hexagonal Sc<sub>5</sub>Ge<sub>3</sub> (No. 193) | r2SCAN meta-GGA | mean onsite force constant of the scandium atoms 112 N/m | mean onsite force constant of the germanium atoms 120 N/m
monoclinic BaMn(AsO<sub>4</sub>)<sub>2</sub> (No. 12) | r2SCAN+U | Ba-projected ⟨ω<sub>ph</sub>⟩ 86 cm-1 | Mn-projected ⟨ω<sub>ph</sub>⟩ 348 cm-1 | As-projected ⟨ω<sub>ph</sub>⟩ 325 cm-1 | O-projected ⟨ω<sub>ph</sub>⟩ 466 cm-1
orthorhombic Ca<sub>3</sub>SnF<sub>2</sub> (No. 63) | r2SCAN meta-GGA | distance to the convex hull 8 meV atom⁻¹ | atomization energy per atom 4.38 eV atom⁻¹ | ρ 3.35 g cm⁻³ | formation energy with SOC -2.497 eV atom⁻¹
SrMgSF2 (P4mm) | r2SCAN meta-GGA (remark: signs depend on the cell's orientation) | r13 (ionic) 1.10 pm/V | r51 (ionic) 0.62 pm/V | r33 (ionic) 0.18 pm/V